{"formula": "diamond cubic Si", "sg": "Fd-3m", "case": "Ge on Si's site next to a vacancy of Si, charge -1, spin 3/2, about C3v symmetry, nucleus: Si with 3 Si at 2.35 to 2.37 Å and 1 Ge at 2.44 Å, 4.37 Å from the atom with the most spin, mean of 3 alike", "xc": "DD-PBE0 on HSE06 geometries", "remark": "the ground state is unsure; the isotropic part lacks core polarization", "isotropic ²⁹Si hyperfine coupling a [MHz]": -11.9, "axial ²⁹Si hyperfine coupling b (A∥ = a + 2b) [MHz]": -2.37}